| Crystal | Space group | Method | Plasma frequency [eV] | Rms Fermi velocity [×10⁵ m/s] | Resistivity times mean free path [×10⁻¹⁶ Ω m²] | Lowest plasma frequency [eV] | Highest plasma frequency [eV] | Resistivity times mean free path along best axis [×10⁻¹⁶ Ω m²] |
|---|---|---|---|---|---|---|---|---|
| YFeAl4 | Pmma | DFT (r2SCAN) | 2.33 | 3.16 | 31.4 | 1.91 | 2.78 | 21.5 |